Simulation summary

With optB88-vdW, we obtain for CdZnSnO₄ (cadmium zinc tin oxide) (space group Pmma) (-3% [001] uniaxial strain, lateral dimensions fixed) (remark: doubtful) a hole eff. mass (directional harmonic avg.) of 3.175 mₑ. With r2SCAN, we obtain for calcite-type FeBO3 (space group R-3c) (+1% uniaxial strain along [0001]) a hole eff. mass (directional harmonic avg.) of 1.037 mₑ, a highest spin moment of any atom of 4.110 Bohr magnetons, a strain energy per atom of 0.467 meV/atom and a tension-positive uniaxial stress of 2.002 GPa. Experiment gives unstrained FeBO3 (R-3c) an ordered moment of 4.7 μB (for Fe, 77 K). Calculations on MgCdHgS₃ (magnesium cadmium mercury sulfide) (space group C222₁) with rMS-RPBEl yield a hole eff. mass (directional harmonic avg.) of 0.442 mₑ and a relative energy vs. Imm2 ordering of 0.400 meV/atom. With TPSS, we obtain for MgTa2O6 (space group P42/mnm) a hole eff. mass (directional harmonic avg.) of 1.982 mₑ. Calculations on Rb₂ZnS₂ (rubidium zinc sulfide) (space group Ibam) with r2SCAN (remark: doubtful) yield a hole eff. mass (directional harmonic avg.) of 2.063 mₑ. Calculations on Li5PSe (space group P4/mmm) (on the lattice of Li5PS) with PBEsol yield a hole eff. mass (directional harmonic avg.) of 0.441 mₑ. With HISS, we obtain for δ-Lu₆UO₁₂ (remark: doubtful) a hole eff. mass (directional harmonic avg.) of 2.154 mₑ. Calculations on a sheet of ScAlCl6 (+3% biaxial strain in its plane) with r2SCAN (remark: doubtful) yield a hole eff. mass (directional harmonic avg.) of 2.487 mₑ. Calculations on NaNbSe₂ (sodium niobium selenide) (space group P6̄m2) with r2SCAN yield a hole eff. mass (directional harmonic avg.) of 0.736 mₑ. With r2SCAN, we obtain for Cs₂CoSeSF (space group Cm) (remark: doubtful) a hole eff. mass (directional harmonic avg.) of 3.052 mₑ. Calculations on Cs₃RbSe₂ (cesium rubidium selenide) (space group Ibam) with PBEsol (remark: doubtful) yield a hole eff. mass (directional harmonic avg.) of 2.366 mₑ. With rVV10, we obtain for C₁₀H₆O₂ (space group P1̄) (remark: doubtful) a hole eff. mass (directional harmonic avg.) of 1.596 mₑ.